First-principles data

RPBE run on Sn3SSe5, sheet (remark: doubtful) finished: electron affinity = 5.15 eV
MACE-MPA-0 (machine-learned potential) run on Pb2ScTaO6 in Amm2 finished: G_VRH = 52.03 GPa, Young's modulus E in the Hill approximation = 133.7 GPa